TiMo3Si2C6 (space group P3m1), N substituting for C (site 5 of 6), 1 in 24; r2SCAN (remark: doubtful: the cells may differ in a second way, such as a distortion that only some of them made, so their differences needn't come from the stated change); substitution energy E$_{sub}$: -1.36 eV
Li$_3$BaNb$_4$O$_{12}$ (space group Im-3, cubic); r2SCAN; DOS within ~0.4 eV of E$_F$: 0.141 states/eV per atom
FePt4 (space group I4/m); SevenNet-l3i5 (machine-learned potential); incompressibility: 234 GPa
Ba$_3$Cu$_2$O$_5$, thin (010)-oriented layer, ~8 Å thick, indexed on the ordered crystal's axes, outermost Ba replaced by Ca; r2SCAN; valence band maximum below the vacuum level: 3.53 eV
C15 TaCo$_2$, Co-site Al (Al$_{\mathrm{Co}}$), substitution level 1/16; LDA; DOS within ~0.4 eV of E$_F$: 1.441 states/eV per atom; M$_{tot}$ per cell: 0.010 μB; maximum local spin moment: 0.001 μB
Ba4La4SbAs3 (space group Amm2); r2SCAN+SOC; ΔH$_f$: -1.10 eV atom⁻¹
Pt$_3$S$_2$Se$_2$Te$_2$ (space group C2/m, monoclinic), neutral Se on the Te site (Se$_{\mathrm{Te}}$), supercell size: 27 atoms, reference: pure elements; HSE06+D3(BJ) (remark: doubtful: it includes the strain energy of another functional's geometry); ΔE$_f$: 0.03 eV
VNi2Ga (space group Fm-3m), Mo substituting for V, 1 in 8; PBEsol; substitution energy E$_{sub}$: 0.85 eV